Computed values

ScNi2Pt (space group P4/mmm) by DFT-r2SCAN → bulk elastic modulus 180 GPa
MnFePd<sub>4</sub> (space group Cmmm, orthorhombic) by DFT-r2SCAN → bulk elastic modulus 162 GPa
triniobium octachloride (Nb<sub>3</sub>Cl<sub>8</sub>) (space group P-3m1, trigonal) by r2SCAN+rVV10 → bulk elastic modulus 34 GPa
Cu2AuAl (space group I4/mmm) by DFT-r2SCAN → bulk elastic modulus 153 GPa
Sc<sub>2</sub>MgAg<sub>3</sub> (space group P4/mmm, tetragonal) by DFT-r2SCAN → bulk elastic modulus 80 GPa
Sc<sub>4</sub>CTe<sub>2</sub>Se (space group P2/m, monoclinic) by DFT-r2SCAN → bulk elastic modulus 86 GPa
Hf<sub>2</sub>Pt<sub>2</sub>InSb (space group I-42d, tetragonal) by DFT-r2SCAN → bulk elastic modulus 149 GPa
Heusler Co<sub>2</sub>HfSn by DFT-r2SCAN → bulk elastic modulus 171 GPa
Ti<sub>3</sub>Mn<sub>2</sub>Au (space group P4/mmm, tetragonal) by DFT-r2SCAN → bulk elastic modulus 87 GPa
Ta<sub>3</sub>Mo<sub>2</sub> (space group R-3m, rhombohedral) by DFT-r2SCAN → bulk elastic modulus 231 GPa
thallous iodide (TlI) (space group Fm-3m, cubic) by r2SCAN+rVV10 → bulk elastic modulus 18 GPa [measured: TlI (Cmcm): bulk modulus = 17.1 GPa]
Ba6As3P (space group P21/c) by r2SCAN+rVV10 → bulk elastic modulus 28 GPa
cadmium indium selenide (CdIn<sub>2</sub>Se<sub>4</sub>) (space group I-42m, tetragonal) by r2SCAN+rVV10 → bulk elastic modulus 35 GPa
Sc3Ni4Ge2Si2 (space group Immm) by DFT-r2SCAN → bulk elastic modulus 145 GPa
La2MgIr4Ga3 (space group P-4m2) by DFT-r2SCAN → bulk elastic modulus 132 GPa
Sr<sub>6</sub>Te<sub>3</sub>SeS<sub>2</sub> (space group C2/m, monoclinic) by r2SCAN+rVV10 → bulk elastic modulus 43 GPa